Simulation summary

At the HSE06 hybrid DFT level, an N atom (bonded to 4 Ga at 1.91 to 1.97 Å; 2.4 Å from the defect's centre; 6.1 Å into the GaN from the interface at the N face (000-1) of GaN) at interstitial H (charge -1; 5.5 Å into the GaN from the interface at the Ga face (0001) of GaN) in a stack of Al0.25Ga0.75N grown pseudomorphically on GaN(0001) (remark: one small model of the interface; the alloy is an ordered stand-in) shows an IAO partial charge on N in the ground state of -0.87 e.
According to HSE06 hybrid DFT, an N atom (bonded to 3 Si at 1.70 to 1.71 Å; 3.3 Å from the defect's centre; 5.6 Å into the amorphous Si3N4 from the interface) at a Si dangling bond (backed by three N) (charge -1; 6.9 Å into the amorphous Si3N4 from the interface) in a stack of SiO2/Si3N4 (remark: one small model of the interface) has an IAO partial charge on N in the ground state of -1.09 e.
According to HSE06 hybrid DFT, an N atom (bonded to 1 H at 1.01 Å and 2 Si at 1.69 Å; 1.5 Å into the amorphous Si3N4 from the interface) in a stack of Si3N4-covered GaN(1-100) (remark: one small model of the interface) has an IAO partial charge on N in the ground state of -1.03 e.
According to HSE06 hybrid DFT, an N atom (bonded to 3 Si at 1.73 to 1.80 Å; 1.8 Å from the defect's centre; 1.7 Å into the amorphous Si3N4 from the interface at the N face (000-1) of Al0.25Ga0.75N) at a Si dangling bond (backed by three N) (charge +1; 0.6 Å into the amorphous Si3N4 from the interface at the N face (000-1) of Al0.25Ga0.75N) in a stack of Si3N4 on the polar faces of Al0.25Ga0.75N (remark: one small model of the interface) has an IAO partial charge on N in the ground state of -1.07 e.